{"compound": "amorphous InGaZnO4", "system": "O atom (bonded to 1 In and 2 Ga; 3.21 Å from the defect) at interstitial H (charge -1; as a hydroxyl; nearest metals Zn at 2.2 Å, Zn at 2.4 Å, In at 2.8 Å, Ga at 2.9 Å and Zn at 3.1 Å)", "method": "DFT (r2SCAN)", "remark": "not checked against measurements; a learned potential made the glass; metals trap two of the electrons, and in HSE06 such forms are almost never as stable as charge +1; includes a lasting rearrangement of the glass; without the cell's charged background, about 0.2 eV higher per unit of positive charge; with the core hole its sign may differ", "initial-state O 1s binding-energy shift (relative to its element's mean in the defect-free film) [eV]": 0.60, "initial-state O 1s binding-energy shift (relative to the same atom without the defect) [eV]": 0.60}